Compound & Symmetry & Theory & Result \\
\hline
cesium silver bromide Cs$_{4}$AgBr$_{3}$ & Cmmm & r2SCAN+rVV10 & avg. Bader charge (Cs) 0.81 e; avg. Bader charge (Ag) -0.71 e; avg. Bader charge (Br) -0.84 e \\
MnRuRhAl & F-43m & DFT (r2SCAN) & avg. Bader charge (Mn) 0.80 e; avg. Bader charge (Ru) -1.33 e; avg. Bader charge (Rh) -1.43 e; avg. Bader charge (Al) 1.96 e \\
Sr$_{2}$Cu$_{4}$ZnGa$_{3}$ intermetallic & P-4m2 & DFT (r2SCAN) & avg. Bader charge (Sr) 1.38 e; avg. Bader charge (Cu) -0.49 e; avg. Bader charge (Zn) -0.07 e; avg. Bader charge (Ga) -0.24 e \\
calcium lanthanum selenide CaLa$_{2}$Se$_{3}$ & Immm & r2SCAN+rVV10 & avg. Bader charge (Ca) 1.45 e; avg. Bader charge (La) 1.56 e; avg. Bader charge (Se) -1.52 e \\
ordered Zr$_{0.5}$Ti$_{0.5}$Nb & P4mm & DFT (r2SCAN) & avg. Bader charge (Zr) 0.54 e; avg. Bader charge (Ti) 0.46 e; avg. Bader charge (Nb) -0.50 e \\
MgTi2Si4O12 & P1 & r2SCAN+U & avg. Bader charge (Mg) 1.78 e; avg. Bader charge (Ti) 2.11 e; avg. Bader charge (Si) 3.34 e; avg. Bader charge (O) -1.61 e \\
cesium hydride CsH$_{2}$ & C2/m & DFT (r2SCAN) & avg. Bader charge (Cs) 0.78 e; avg. Bader charge (H) -0.39 e \\
C$_{17}$H$_{23}$Cl$_{2}$N$_{3}$O$_{2}$Zn & P1 & r2SCAN+rVV10 & avg. Bader charge (N) -1.28 e; avg. Bader charge (H) 0.04 e; avg. Bader charge (Zn) 1.23 e; avg. Bader charge (C) 0.31 e; avg. Bader charge (O) -1.12 e; avg. Bader charge (Cl) -0.69 e \\
palladium tin phosphide Pd$_{6}$Sn$_{2}$P & P-62m & DFT (r2SCAN) & avg. Bader charge (Pd) -0.23 e; avg. Bader charge (Sn) 0.69 e; avg. Bader charge (P) -0.02 e \\
VMo$_{5}$Rh$_{6}$ intermetallic & Immm & DFT (r2SCAN) & avg. Bader charge (V) 1.09 e; avg. Bader charge (Mo) 0.65 e; avg. Bader charge (Rh) -0.73 e \\
ScNiPtGa intermetallic & P-6m2 & DFT (r2SCAN) & avg. Bader charge (Sc) 1.66 e; avg. Bader charge (Ni) -0.58 e; avg. Bader charge (Pt) -1.42 e; avg. Bader charge (Ga) 0.33 e \\
ordered Mn$_{3}$Ge$_{0.5}$Si$_{0.5}$ & P4/mmm & DFT (r2SCAN) & avg. Bader charge (Mn) 0.22 e; avg. Bader charge (Ge) -0.70 e; avg. Bader charge (Si) -0.62 e \\
MgRhSn & F-43m & DFT (r2SCAN) & avg. Bader charge (Mg) 1.56 e; avg. Bader charge (Rh) -1.66 e; avg. Bader charge (Sn) 0.09 e \\
Cs$_{2}$K$_{2}$NaReO$_{6}$ & C2/m & DFT (r2SCAN) & avg. Bader charge (Cs) 0.83 e; avg. Bader charge (K) 0.84 e; avg. Bader charge (Na) 0.88 e; avg. Bader charge (Re) 3.09 e; avg. Bader charge (O) -1.22 e \\
potassium lithium protactinium selenide K$_{3}$LiPa$_{2}$Se$_{6}$ & C2/m & r2SCAN+rVV10 & avg. Bader charge (K) 0.80 e; avg. Bader charge (Li) 0.92 e; avg. Bader charge (Pa) 2.12 e; avg. Bader charge (Se) -1.26 e \\
Pb$_{6}$LaO$_{7}$Br & Cmcm & r2SCAN+rVV10 & avg. Bader charge (Pb) 1.23 e; avg. Bader charge (La) 2.21 e; avg. Bader charge (O) -1.27 e; avg. Bader charge (Br) -0.72 e \\
TeBr2 & P1 & r2SCAN+rVV10 & avg. Bader charge (Te) 0.76 e; avg. Bader charge (Br) -0.38 e \\
La$_{3}$Co$_{2}$Ga$_{9}$ intermetallic & Immm & DFT (r2SCAN) & avg. Bader charge (La) 1.36 e; avg. Bader charge (Co) -0.26 e; avg. Bader charge (Ga) -0.39 e \\
Ca$_{2}$Ag$_{2}$In intermetallic & C2/c & DFT (r2SCAN) & avg. Bader charge (Ca) 1.37 e; avg. Bader charge (Ag) -0.96 e; avg. Bader charge (In) -0.82 e \\
La$_{6}$ZnGa$_{5}$ intermetallic & Immm & DFT (r2SCAN) & avg. Bader charge (La) 1.20 e; avg. Bader charge (Zn) -0.91 e; avg. Bader charge (Ga) -1.26 e \\
rubidium magnesium thorium telluride Rb$_{2}$MgThTe$_{4}$ & P2/m & r2SCAN+rVV10 & avg. Bader charge (Rb) 0.77 e; avg. Bader charge (Mg) 1.64 e; avg. Bader charge (Th) 2.08 e; avg. Bader charge (Te) -1.32 e \\
barium strontium oxide Ba$_{3}$Sr$_{4}$O$_{7}$ & Immm & DFT (r2SCAN) & avg. Bader charge (Ba) 1.46 e; avg. Bader charge (Sr) 1.55 e; avg. Bader charge (O) -1.51 e \\
LiNd$_{6}$O$_{4}$(BO$_{3}$)$_{3}$F$_{2}$ & C2/c & DFT (r2SCAN) & avg. Bader charge (Li) 0.90 e; avg. Bader charge (Nd) 2.26 e; avg. Bader charge (B) 2.41 e; avg. Bader charge (O) -1.54 e; avg. Bader charge (F) -0.84 e \\
V$_{2}$PdPt intermetallic & P4/mmm & DFT (r2SCAN) & avg. Bader charge (V) 1.04 e; avg. Bader charge (Pd) -0.77 e; avg. Bader charge (Pt) -1.32 e \\
YSc$_{5}$Pd$_{6}$ intermetallic & Cmmm & DFT (r2SCAN) & avg. Bader charge (Y) 1.65 e; avg. Bader charge (Sc) 1.59 e; avg. Bader charge (Pd) -1.60 e \\
V$_{6}$O$_{5}$F$_{19}$ & P1 & r2SCAN+U+rVV10 & avg. Bader charge (V) 2.49 e; avg. Bader charge (O) -0.78 e; avg. Bader charge (F) -0.58 e \\
In(IO3)3 & R-3 & r2SCAN+rVV10 & avg. Bader charge (In) 2.10 e; avg. Bader charge (I) 2.73 e; avg. Bader charge (O) -1.14 e \\
ZrTe$_{2}$ (zirconium ditelluride) & C2/m & r2SCAN+rVV10 & avg. Bader charge (Zr) 1.60 e; avg. Bader charge (Te) -0.80 e \\
KDyO2 & R-3m & DFT (r2SCAN) & avg. Bader charge (K) 0.81 e; avg. Bader charge (Dy) 2.11 e; avg. Bader charge (O) -1.46 e \\
HfTi2Mo & P4/mmm & DFT (r2SCAN) & avg. Bader charge (Hf) -0.10 e; avg. Bader charge (Ti) 0.80 e; avg. Bader charge (Mo) -1.50 e \\
Dy5NiPb3 & P63/mcm & DFT (r2SCAN) & avg. Bader charge (Dy) 1.41 e; avg. Bader charge (Ni) -1.53 e; avg. Bader charge (Pb) -1.83 e \\
Tl$_{2}$SeBr$_{2}$Cl$_{4}$ & I4/mmm & r2SCAN+rVV10 & avg. Bader charge (Tl) 0.78 e; avg. Bader charge (Se) 1.14 e; avg. Bader charge (Br) -0.37 e; avg. Bader charge (Cl) -0.49 e \\